Calculated properties

1. (112̄0) trigonal Na₂SrO₂ surface (space group P3̄m1, trigonal), 9.4 Å thick layer: TM (remark: doubtful: it includes the strain energy of another functional's geometry) surface energy 1.01 J/m^2